Computed values

amorphous InGaZnO_x (In/Ga/Zn molar ratio 1/4/1), Zn atom (bonded to 4 O; 3.58 Å from the defect) at interstitial H (charge -1; as H on metal; nearest metals Ga at 1.6 Å, Zn at 1.8 Å, Ga at 2.8 Å, Ga at 2.9 Å and In at 3.1 Å) by LAK on r2SCAN geometries (remark: such values missed their lab check; a learned potential made the glass; usually not the lowest form at this charge; includes a lasting rearrangement of the glass) -> zinc-67 quadrupolar coupling C_Q -23.0 MHz
amorphous In-Ga-Zn oxide (In:Ga:Zn = 1:3:2), In atom (bonded to 5 O; to 6 O without the defect; 3.68 Å from the defect) at an O vacancy with one H 2.2 Å away (charge -1; as H on metal; the missing O was bonded to 3 Ga; the metals nearest to the vacant site are Ga at 1.6 Å, Ga at 1.6 Å, Ga at 2.5 Å, Ga at 3.2 Å and Ga at 3.3 Å) by HSE06 on r2SCAN geometries (remark: such values missed their lab check, which had only other elements; a learned potential made the glass; metals trap two of the electrons, and in HSE06 such forms are almost never as stable as charge +1) -> ¹¹⁵In quadrupole coupling C_Q (eQV_zz/h) -451 MHz
Al(CH3)2Cl···CH3C(O)OH reactant complex on the gas-phase protonolysis pathway to Al(CH3C(O)O)(CH3)2 + HCl, in the singlet electronic state by PW6B95-D3(BJ)//ωB97X-D3(BJ) (remark: not checked against measurements) -> enthalpy change from the free reactants at 298 K -119.5 kJ/mol
zinc-blende aluminium phosphide, Cr_Al center, defect charge +1, spin moment 2 μB, concentration 1·10²⁰ cm⁻³, neglecting scattering by free electrons and holes by r2SCAN + T-matrix and Boltzmann transport (remark: this method missed its lab check on dopants that give free carriers; the defect's scattering is probably a little low; leaves out scattering by the defect's spin or reorientation) -> κ_lat(200 K) 101 W/m-K, κ_lat(400 K) 51.1 W/m-K, κ_lat(600 K) 34.5 W/m-K
baddeleyite (zirconium dioxide), La_Zr–Ga_Zr complex, charge -1, spin 1/2, about C1 symmetry, nucleus: Zr with 7 O at 2.03 to 2.37 Å, 2.14 Å from the atom with the most spin by DD-PBE0 on HSE06 geometries (remark: this charge is never the stable one; the isotropic part is numerically unsure by about 3 MHz; the isotropic part lacks core polarization) -> isotropic hyperfine parameter a for zirconium-91 13.2 MHz
AlFI2 on the Al-terminated (100) surface of NiAl by detailed balance with unit sticking on rev-vdW-DF2 (remark: this method missed its lab check on binding energies) -> lg(k_des/s⁻¹) at T = 200 °C -14.0, lg(k_des/s⁻¹) at T = 300 °C -8.7, lg(k_des/s⁻¹) at T = 400 °C -4.9
anatase titania (I41/amd), Mg_Ti center, spin magnetic moments of 2 and 1 μB in charge states +2 and +1, respectively by HSE06 (remark: the same atoms are lower as another defect; such values missed their lab check) -> spectral width of the emission at T = 0 K (e⁻ capture, initial q = +2) 0.65 eV
amorphous InGaZnO_x (In/Ga/Zn molar ratio 4/1/1), In atom (bonded to 5 O at 2.10 to 2.18 Å), quenched structure 5, no defects by HSE06 on r2SCAN geometries (remark: such values missed their lab check, which had only other elements; a learned potential made the glass) -> ¹¹⁵In quadrupole coupling C_Q (eQV_zz/h) -173 MHz
O₂Si-back-bonded Si dangling bond near the SiO2/Si(111) interface, 1.4 Å into the amorphous SiO2 from interface 1, total charge 0, reaction: Si• + NH3 → Si-NH2 + H by r2SCAN+rVV10 + transition-state theory with a kT/h prefactor (remark: one path at one site in one model; the bonds that change differ from those named; the released atom ends up bonded, not free; only one step of a longer route, starting from an intermediate; not checked against measurements) -> log10 k_−1 (k_−1 in s⁻¹, reverse step, ZPE-corrected) at 125 °C 10.6, log10 k_−1 (k_−1 in s⁻¹, reverse step, ZPE-corrected) at 400 °C 11.8
bixbyite indium(III) oxide, H_i–Zn_In complex, 6-fold O-coordinated In site, mean distance 2.19 Å, total magnetic moment 1 μB for q = +1 and 0 μB for q = 0, metastable configuration for q = 0 by HSE06 (remark: from an extrapolated curve; such barriers missed their lab check, and real ones can be far lower) -> Marcus electron-capture barrier, q = +1 0.34 eV
ScF3(100) at its fivefold site, reaction Sc* + 3 F* + Htfac(g) → Sc vacancy + ScF2(tfac)(g) + HF(g) (tfac = trifluoroacetylacetonate) at a top Sc atom (originally bonded to 5 F), 1.62 nm² surface cell by ωB97M-V//r2SCAN+rVV10 (remark: r2SCAN+rVV10 missed its lab check on which materials etch; includes a rearrangement of the surface; the vacancy's form may be peculiar to r2SCAN+rVV10) -> overall reaction energy per removed atom 4.57 eV
gaseous GaClI, name: chloroiodogallium by binary-encounter-Bethe (BEB) theory on G0W0 levels//ωB97X-D3(BJ) (remark: not checked against measurements) -> incident electron energy at maximum ionization cross section 60 eV